- a-InGaO (In:Ga = 3:1), O atom (neighbours Ga at 1.83 Å (which has 4 O), In at 2.12 Å (5 O), In at 2.14 Å (6 O); 3.62 Å from the defect) at an O vacancy (charge 0; the missing O was bonded to 2 In and 1 Ga; nearest metals Ga at 1.6 Å, In at 2.0 Å, In at 2.6 Å, In at 2.9 Å and In at 3.7 Å), 1 eV line broadening, absolute energy scale set by the measured peak of ZnO: r2SCAN with a full core hole (remark: not checked against measurements; a learned potential made the glass) maximum cross-section σ_max of the 1st of 2 O K-edge absorption peaks 1.16 Mb, O K-edge absorption cross section at the 2nd of 2 peaks 0.84 Mb
- a-In–Ga–Zn–O with cation ratio In:Ga:Zn = 2:1:1, O atom (neighbours Ga at 1.91 Å (which has 4 O), Ga at 1.94 Å (4 O), Zn at 2.16 Å (4 O), In at 2.31 Å (5 O)), non-defective cell, melt-quench realization 1, spectrum broadened by 1 eV, photon energies calibrated using the experimental ZnO peak: r2SCAN with a full core hole (remark: not checked against measurements; a learned potential made the glass) maximum cross-section σ_max of the 1st of 3 O K-edge absorption peaks 1.09 Mb, O K-edge absorption cross section at the 2nd of 3 peaks 0.85 Mb, O K-edge absorption cross section at the 3rd of 3 peaks 0.95 Mb
- a-InZnO (In:Zn = 1:3), O atom (of a hydroxyl; neighbours Zn at 1.97 Å (which has 4 O), Zn at 2.07 Å (4 O), Zn at 2.15 Å (4 O); H at 1.006 Å; 1.01 Å from the defect) at interstitial H (charge +1; as a hydroxyl; nearest metals Zn at 2.4 Å, Zn at 2.5 Å, Zn at 2.6 Å, In at 2.7 Å and Zn at 2.8 Å), 1 eV line broadening, absolute energy scale set by the measured peak of ZnO: LAK with a full core hole on r2SCAN geometries (remark: not checked against measurements; a learned potential made the glass; includes a lasting rearrangement of the glass) X-ray absorption cross section at the single peak of the oxygen K edge 1.46 Mb
- a-In–Ga–Zn–O with cation ratio In:Ga:Zn = 5:1:3, O atom (neighbours Ga at 1.83 Å (which has 4 O), Zn at 1.96 Å (4 O), In at 2.19 Å (6 O), In at 2.40 Å (6 O)), non-defective cell, melt-quench realization 1, spectrum broadened by 1 eV, photon energies calibrated using the experimental ZnO peak: r2SCAN with half a core hole (remark: not checked against measurements; a learned potential made the glass) maximum cross-section σ_max of the 1st of 3 O K-edge absorption peaks 1.10 Mb, O K-edge absorption cross section at the 2nd of 3 peaks 1.02 Mb, O K-edge absorption cross section at the 3rd of 3 peaks 0.90 Mb
- a-In–Ga–Zn–O with cation ratio In:Ga:Zn = 3:1:1, O atom (neighbours Zn at 1.93 Å (which has 4 O), Zn at 1.94 Å (4 O), Zn at 1.96 Å (4 O), In at 2.09 Å (5 O); 2.98 Å from the defect) at an O vacancy (charge +2; the missing O was bonded to 2 In and 2 Zn; nearest metals Zn at 2.2 Å, Zn at 2.7 Å, In at 2.9 Å, Ga at 3.1 Å and Ga at 3.1 Å), 1 eV line broadening, absolute energy scale set by the measured peak of ZnO: r2SCAN with a full core hole (remark: not checked against measurements; a learned potential made the glass) maximum cross-section σ_max of the 1st of 3 O K-edge absorption peaks 0.70 Mb, O K-edge absorption cross section at the 2nd of 3 peaks 1.20 Mb, O K-edge absorption cross section at the 3rd of 3 peaks 0.54 Mb
- a-In–Ga–Zn–O with cation ratio In:Ga:Zn = 1:3:2, O atom (neighbours Ga at 1.88 Å (which has 5 O), Zn at 1.91 Å (4 O), Ga at 2.00 Å (5 O), In at 2.19 Å (6 O)), non-defective cell, melt-quench realization 3, spectrum broadened by 1 eV, photon energies calibrated using the experimental ZnO peak: r2SCAN with half a core hole (remark: not checked against measurements; a learned potential made the glass) maximum cross-section σ_max of the 1st of 3 O K-edge absorption peaks 1.10 Mb, O K-edge absorption cross section at the 2nd of 3 peaks 1.14 Mb, O K-edge absorption cross section at the 3rd of 3 peaks 1.12 Mb
- amorphous In-Ga-Zn oxide (In:Ga:Zn = 1:2:1), O atom (neighbours Ga at 1.77 Å (which has 4 O), Zn at 2.01 Å (5 O), In at 2.06 Å (6 O)), defect-free, quenched sample 4, 1 eV broadening, energy scale calibrated to ZnO's measured peak: LAK with a full core hole on r2SCAN geometries (remark: not checked against measurements; a learned potential made the glass) maximum cross-section σ_max of the 1st of 3 O K-edge absorption peaks 0.98 Mb, O K-edge absorption cross section at the 2nd of 3 peaks 0.71 Mb, O K-edge absorption cross section at the 3rd of 3 peaks 0.49 Mb
- In2O3 in the amorphous state, O atom (neighbours In at 2.15 Å (which has 6 O), In at 2.15 Å (5 O), In at 2.22 Å (6 O), In at 2.60 Å (5 O)), non-defective cell, melt-quench realization 1, spectrum broadened by 1 eV, photon energies calibrated using the experimental ZnO peak: LAK with a full core hole on r2SCAN geometries (remark: not checked against measurements; a learned potential made the glass) maximum cross-section σ_max of the 1st of 3 O K-edge absorption peaks 0.93 Mb, O K-edge absorption cross section at the 2nd of 3 peaks 0.79 Mb, O K-edge absorption cross section at the 3rd of 3 peaks 0.65 Mb